Calculated properties

HSE06 run on TiO2 (space group P6_222) finished: computed bandgap = 5.03 eV; vs lab value: TiO2 (phase not stated): band gap 3.0 eV (bulk)
MACE-MPA-0+D3(BJ) (machine-learned potential) run on Mg2Zn4SSe5 (space group P3m1), +0.8% biaxial strain in the (0001) plane finished: volume = 23.6 Å3/atom
WC run on C15 Zn2Hf finished: DOS near EF (about ±0.2 eV) = 1.172 states/eV per atom
HSE06@PBE run on Sn4Se5S3 (space group Cm), +2% biaxial strain in the (010) plane, other dimensions held finished: computed minimum direct band gap = 1.062 eV
PBE+U run on Sn4RuGd (space group I4/mcm) finished: max. atomic spin moment ms = 6.950 μ_B
rigid-ion Morse (force field) run on SnSc2O5 (space group Cmcm) finished: minimum optical phonon frequency ω_min at the Γ point (imaginary modes negative) = 113.2 cm⁻¹
HSE06@PBE run on Nb2SrBa3O9 (space group P6_3/mmc), at 4 GPa finished: computed minimum direct band gap = 5.230 eV
PBE+U run on VNa2TeO6 (space group R3) finished: lattice parameter a = 5.277 angstrom, unit cell dimension c = 16.06 angstrom